First-principles data

r²SCAN run on tetragonal PdRhV2 (P4/mmm, tetragonal) (remark: metallic, and in good metals electrons carry most of the heat) finished: B/G ratio = 2.00, compressional wave velocity = 5.90 km/s, shear-wave speed cs = 3.23 km/s, average elastic wave velocity vm = 3.60 km/s, ΘD = 447 K, amorphous limit of the lattice thermal conductivity = 1.2 W/m·K
r²SCAN run on rhombohedral CaLa4S8Y3 (R-3m, rhombohedral) finished: ΔHf = -2.36 eV per atom
r²SCAN run on orthorhombic Cu5Ni5Y2 (Pmmm, orthorhombic) finished: calculated band gap Eg = 0.00 eV
r²SCAN run on rhombohedral CuNi8Zr3 (R3m, rhombohedral) finished: ρ × λ (worst axis) = 34.5 ×10⁻¹⁶ Ω m²
r²SCAN run on hexagonal AlHf2Zn3 (P63/mmc, hexagonal) finished: unscreened Drude plasma energy = 3.91 eV, lowest plasmon energy = 14.90 eV, solar absorptance αs (opaque) = 43 %, luminous transmittance T_lum for a 10 nm thin film = 26 %, spectral width of the hyperbolic regime = 0.00 eV, average interband contribution to Im(ε) in the 800–2500 nm range = 38
r²SCAN run on ScHTe (P-6m2) finished: effective mass of electrons in the (001) plane = 0.84 m_0, effective electron mass in the c direction = 0.38 m_0
r²SCAN run on cubic GePd3 (Pm-3m, cubic) finished: principal component of the electric field gradient at the palladium site = -8.66 ×10²¹ V/m², EFG asymmetry parameter η at the Pd site = 0.00, magnitude of e²qQ/h at the Pd site = 138 MHz, position of the highest-frequency peak in the palladium NQR spectrum = 41.4 MHz, principal component of the electric field gradient at the germanium site = 0.00 ×10²¹ V/m²
r²SCAN run on monoclinic Ca3Mg3Zn (P21/m, monoclinic) finished: shortest Mg–Mg distance = 2.95 angstrom, Mg–Zn nearest-neighbor distance = 2.97 angstrom, Ca–Zn nearest-neighbor distance = 3.06 angstrom